Computed values

- a-SiO₂/ML-MoS₂, S atom (bonded to 1 F at 1.57 Å and 3 Mo at 2.33 to 2.34 Å; bonded to the added F; 1.8 Å into the monolayer MoS2 from the interface) at an S vacancy with added 2 F (charge +2; 1.2 Å into the monolayer MoS2 from the interface) in a stack: HSE06 ΔSCF on HSE06+D3(BJ) geometries (remark: atoms' shifts narrowly missed their lab check; one small model of the interface) core-level S 2p binding-energy shift (relative to the mean line inside the monolayer MoS2 without the defect) 3.99 eV
- wurtzite aluminum nitride (space group No. 186), gallium at the aluminum position paired with sulfur at the nitrogen position (GaAl–SN), charge +1, atom: S with 3 Al at 2.20 to 2.26 Å and 1 Ga at 2.23 Å, part of the defect: r2SCAN ΔSCF (remark: such values missed their lab check, which had only other elements) core-level S 2p binding-energy shift (relative to S on N's site at charge +1) -0.02 eV, initial-state part of the S 2p shift (relative to S on N's site at charge +1) 0.08 eV, final-state (screening) part of the S 2p shift (relative to S on N's site at charge +1) -0.10 eV
- baddeleyite-type hafnium oxide, sulfur at the oxygen position paired with sulfur at the oxygen position (SO–SO), charge +2, on the O site with 3 Hf at 2.04 to 2.14 Å, atom: S with 1 S at 2.07 Å, 4 Hf at 2.42 to 3.21 Å and 2 O at 2.63 to 2.67 Å, part of the defect: HSE06 ΔSCF on r2SCAN geometries (remark: such values missed their lab check, which had only other elements) core-level S 2p binding-energy shift (relative to S on O's site at charge 0) 2.76 eV
- 2H-molybdenum disulfide, selenium at the sulfur position paired with a vacancy on the sulfur sublattice (SeS–VS), 2H polytype, at the measured lattice, charge 0, atom: S with 3 Mo at 2.36 to 2.37 Å, 3.2 Å from the defect: r2SCAN ΔSCF (remark: such values missed their lab check, which had only other elements) core-level S 2p binding-energy shift (relative to the perfect crystal) -0.07 eV, initial-state part of the S 2p shift (relative to the perfect crystal) -0.12 eV, final-state (screening) part of the S 2p shift (relative to the perfect crystal) 0.05 eV
- a-HfO₂/ML-WS₂, S atom (bonded to 3 W at 2.38 to 2.39 Å; 3.0 Å from the defect's centre; 1.6 Å into the monolayer WS2 from the interface) at an O dangling bond (backed by two Hf) with Cl in place of the O (charge 0; 1.0 Å into the amorphous HfO2 from the interface) in a stack: HSE06 ΔSCF on HSE06+D3(BJ) geometries (remark: atoms' shifts narrowly missed their lab check; one small model of the interface) core-level S 2p binding-energy shift (relative to the mean line inside the monolayer WS2 without the defect) -0.10 eV
- diamond-cubic germanium (space group No. 227), substitutional sulfur dopant paired with a substitutional tin dopant (SGe–SnGe), at the measured lattice, charge +2, atom: S with 3 Ge at 2.49 to 2.50 Å and 1 Sn at 2.65 Å, part of the defect: r2SCAN ΔSCF (remark: such values missed their lab check, which had only other elements; one k-point can split like atoms by about 0.3 eV; less sure, as charge may have moved towards the hole) core-level S 2p binding-energy shift (relative to S on Ge's site at charge 0) 1.12 eV, final-state (screening) part of the S 2p shift (relative to S on Ge's site at charge 0) -0.12 eV
- sphalerite (zinc sulfide), vacancy on the sulfur sublattice paired with the hydrogen interstitial (V_{S}–Hᵢ), charge +1, atom: S with 4 Zn at 2.25 to 2.37 Å, 3.8 Å from the defect: PBEsol ΔSCF on r2SCAN geometries (remark: such values missed their lab check, which had only other elements) core-level S 2p binding-energy shift (relative to the perfect crystal) 0.53 eV